First-principles data

Crystal  Space group  System  Method  Result
Sc2Ga4AlInO12  C2  +1% uniaxial strain along [100]  DD-r2SCANH  calculated E_gap 5.55 eV
AuBiO2  P63/mmc  -  PBEsol  calculated minimum direct energy gap 1.474 eV
HfCuSiP  P4/nmm  -  MS2  mean density of states in a window of roughly ±0.2 eV centred on EF 0.157 states/eV per atom
Lu4Co2NiZn  R-3m  -  PBEsol  B0 103 GPa